DFT results

hybrid DFT (HSE06) predicts that a thin film exposing the (100) face of LaZnSbO (with a thickness of about 8 Å, orientation given in the ordered crystal's own axes) has a VBM depth below vacuum of 3.30 eV.